DFT results

We ran LDA on CsHS [P21/m] and found that its min. optical phonon freq. at Γ (imag. as negative) is -156.3 1/cm.

We ran PET-OMAD-S (machine-learned potential) on chalcopyrite ZnGeSb2 (+3% biaxial strain in the (001) plane) and found that its min. optical phonon freq. at Γ (imag. as negative) is 52.40 1/cm.

When WPt5 [P-62m, #189] (at 4.5 GPa) is calculated with CHGNet 0.3.0 (machine-learned potential), the min. optical phonon freq. at Γ (imag. as negative) is 63.07 1/cm.

We ran r²SCAN on SrAl2Te4 [I422, #97] (-2.25% biaxial strain in the (001) plane, other dimensions held) and found that its min. optical phonon freq. at Γ (imag. as negative) is 40.85 1/cm, its average high-frequency dielectric constant is 6.728 and its n∞ (orientational average) is 2.594.

We ran PET-MAD-S 1.6 (machine-learned potential) on CdGaPSe [R3m, #160] and found that its min. optical phonon freq. at Γ (imag. as negative) is 53.04 1/cm.

When Ba3GeSe5 [I4/mcm, #140] is calculated with GGA-PBEsol, the min. optical phonon freq. at Γ (imag. as negative) is 28.76 1/cm.

We ran HSE on MgBeHg2S4 [I-42m, #121] and found that its min. optical phonon freq. at Γ (imag. as negative) is 43.32 1/cm.

When LaSeO3F [P-1] (-1.5% uniaxial strain along [001]) is calculated with r²SCAN, the min. optical phonon freq. at Γ (imag. as negative) is 30.48 1/cm, the average high-frequency dielectric constant is 2.797 and the n∞ (orientational average) is 1.672.